Compound & Space group & Case & Functional & Remark & log10 of the vacancy concentration per host atom required to trap 50% of the He at 100 °C & log10 of the vacancy concentration per host atom required to trap 50% of the He at 400 °C & log10 of the vacancy concentration per host atom required to trap 50% of the He at 800 °C \\
\hline
RuSi & Pm-3m & He trapped at a vacancy of Si & r2SCAN & not checked against measurements & -61.1 & -33.7 & -21.0 \\